With PBEsol, we obtain for GaAlNP [P3m1] (at a pressure of 3 GPa) an atomic volume of 15 Å³ per atom.

Calculations on Ba2CoAuN [P4/mmm] with SevenNet-0 (machine-learned potential) yield a heat of formation of -0.5 eV atom⁻¹.